Calculated properties

| Crystal | System | Method | Remark | Binding energy E$_{b}$ referenced to an isolated O atom, positive for a bound state, with the defect charge unchanged at +1 [eV] | O BE w.r.t. isolated atom (Fermi level at GaN VB maximum, positive = bound) [eV] | Energy gain on capture of a neutral O atom from vacuum (Fermi level at the centre of the GaN gap, positive if exothermic) [eV] | Energy gain on capture of a neutral O atom from vacuum (Fermi level at the GaN conduction-band minimum, positive if exothermic) [eV] |
|---|---|---|---|---|---|---|---|
| N vacancy with added O near the interface of Al2O3 on GaN(0001) | 1.5 Å into the GaN from interface 1, the Ga face, (0001), of GaN against Al2O3 | r²SCAN | one site in one model; the defect moves or rebonds away from this site; includes a wider rearrangement of the stack; not checked against measurements | 7.09 | 5.35 | 7.09 | 7.09 |